Simulation summary

Calculations on Zr2SeTe3 (P3m1) with PBE yield a calculated Eg of 0.00 eV.